First-principles data

PBEsol+DMFT predicts that neutral v_{N} in Mn₃AgN (space group P4̄m2, no. 115) (30 atoms/cell) has a largest long-lived d-shell local moment in the paramagnetic state of 3.765 μ_B and a largest unscreened (instantaneous) d-shell local moment of 3.876 μ_B.